First-principles data

| Crystal | Case | Theory | Remark | Result |
|---|---|---|---|---|
| Mo(C₆H₆)(CO)₃* → Mo(C₆H₆)(CO)₂* + CO* on NH-precovered Mo(110) (9.1 NH/nm²) | periodic surface cell of 1.75 square nanometres | r2SCAN+rVV10//rev-vdW-DF2 | the same calculation in rev-vdW-DF2 missed its lab check on clean surfaces' barriers; the barrier may be too high, as the path starts above the reactants' lowest state; counts from the reactant's rearranged layer; the top may be too high, as its layer is in a higher form than the reactant's | ETS relative to the gas-phase reactant -3.00 eV; transition-state energy relative to that on the clean surface, both referenced to the gas phase 2.38 eV |
| reaction Ru(cymene)(tmm)* → Ru(cymene)* + tmm* on Ru(0001) precovered with 7.5 NH per nm² | 1.59 nm² cell, cymene: p-cymene, tmm: trimethylenemethane | RPBE//rev-vdW-DF2 | the layer has a lower arrangement that the search missed; the layer rearranges into a lower form than its reference; only an estimate, as no saddle converged | ETS relative to the gas-phase reactant 4.17 eV |
| elementary step CH₃CH₂OH* → CH₃CHOH* + H* on PF₃-covered Rh(111) with 3.0 preadsorbed PF₃ per nm² | periodic surface cell of 1.01 square nanometres | rev-vdW-DF2 | this method missed its lab check on clean surfaces' barriers; any barrier to entering the layer is left out | ETS relative to the gas-phase reactant -0.24 eV |